First-principles data

HSE06-D3(BJ)//r2SCAN+rVV10 gives the reaction O-AlMe(OiPr)* + NH2 → O-AlMe(OCMe2)* + NH3 (hydrogen abstraction by a radical; following O-H* + AlMe2(OiPr) → O-AlMe(OiPr)* + CH4; the grafted Al is bonded to one O and one OH of the surface) on OH-terminated α-cristobalite SiO2(101) with 4.9 OH nm⁻² as single silanols (1.63 nm² supercell) (remark: not checked against measurements; no other adsorption site was searched) an adsorption energy prior to reaction (negative values indicate binding) of -0.75 eV.

RPBE//r2SCAN+rVV10 gives the etch step (*Si)Si(OH)3 + HF(g) → *SiH + SiF(OH)3(g) (HF breaking the last Si-Si back bond; once the site has reacted with 2 H2O) on hydrogen-terminated silicon (110) with one Si-H bond per top-layer atom (1.25 nm² surface cell) (remark: not checked against measurements) a pre-reaction adsorption energy (negative = favorable) of -0.22 eV.